Formula  Space group  Method  Electronic DOS in a window of about ±0.2 eV centered on the Fermi energy [states/eV per atom]  Spin polarisation near the Fermi level [%]  Maximum local spin moment [μB]
Mn3SiTa2  R-3m, No. 166  LDA  1.101  46.79  0.899